Simulation summary

DFT-r2SCAN predicts that TaWB2 (space group #5) has a density of states within about 0.4 eV of the Fermi level of 0.313 states/eV per atom and a highest zone-centre vibration of the computed cell of 680.1 cm⁻¹. DFT-PBEsol predicts that ordered Na0.5Li0.5NbS2 (space group #164) has a mean electron mass of 0.55 electron masses. PBEsol+SOC gives ErFe2Si2 (space group #139) (+2% biaxial strain in the (001) plane) a largest spin moment on one atom of 2.452 μB and a largest orbital moment on one atom, in size of 3.293 μB. GAM predicts that CaSbN (space group P21/m) has a calculated band gap of 0.00 eV. PET-OMat-S (machine-learned potential) predicts that VRuIr2O8 (space group #71) has a bulk modulus of 231 GPa. DFT-PBEsol gives Al6PAs4Sb (space group #156) (remark: doubtful) a mean electron mass of 0.40 electron masses. RS-DDH predicts that ordered Mg0.4Cd0.6S (space group #8) has a calculated band gap of 3.21 eV. DFT-r2SCAN gives GaAl3NAs3 (space group #156) a volume of 19.4 Å³ per atom.